Simulation summary

Crystal; Space group; System; Method; Result
ordered As₂Te₁.₅S₁.₅; No. 8; -; HSE06+D3; calculated VBM–CBM gap 1.19 eV
CaSb₂F₁₂; No. 5; sheet, N = 2 layers; HSE06+D3(BJ); electron affinity 5.10 eV